Calculated properties

## C₃SiTa₃Ti (Cm, No. 8)
r2SCAN results
E_f: -0.54 eV atom⁻¹

## Ga₄N₂PSb (Amm2, No. 38)
LDA results
near-Fermi-level density of states (DOS, window half-width ≈ 0.4 eV): 0.155 states/eV per atom

## RuSc₄Zn (P4/mmm, No. 123)
SevenNet-0 (machine-learned potential) results
remark: doubtful: it relaxed to a cell whose proportions differ from the given one's by over 8%
lowest zone-center optical phonon frequency (negative if imaginary): 38.26 cm^-1

## MoW₄ (I4/m, No. 87)
r2SCAN results
calculated energy gap: 0.00 eV

## PtS₈Sn₂V (Cm, No. 8)
rVV10 results
V/N: 21.6 Å3/atom

## KLi₂SbSe₄ (I4̄2m, No. 121), (100) slab, film thickness 3.5 Å
LDA results
remark: doubtful: it includes the strain energy of another functional's geometry
surface energy per unit area: 0.37 J/m2

## AlIrMn₂ (F4̄3m, No. 216)
HSE06 results
calculated energy gap: 0.00 eV

## Cu₂In₃Mg₃Rh (P6̄2m, No. 189), (101̄0) slab, film thickness 13.1 Å
PBEsol results
remark: doubtful
near-Fermi-level density of states (DOS, window half-width ≈ 0.2 eV): 0.384 states/eV per atom

## tetragonal TlInTe2 (I4/mcm), Sn substituting for In, 25% Sn
r2SCAN results
a-axis length: 8.631 Å
c-axis length: 7.337 Å
average nearest-neighbor distance at the 4-coordinate dopant site: 2.928 Å
ΔV_atom/V_atom: 0.148 %

## Ru5Ni (R32), (10-10) surface, 6.6 Å film
HSE06 results
near-Fermi-level density of states (DOS, window half-width ≈ 0.2 eV): 0.800 states/eV per atom

## Al₃LaO₁₂Sr₃Ta (Amm2, No. 38), tin replacing aluminum (site 2 of 2), substitution level 1/6
PET-MAD-S 1.6 (machine-learned potential) results
substitutional energy: 2.10 eV

## LaScBi2O6 (R3), Sn substituting for Bi (site 2 of 2), 1 in 6
SCAN+rVV10 results
net spin magnetisation per cell: 1 Bohr magnetons
largest atomic spin magnetic moment: 0.355 Bohr magnetons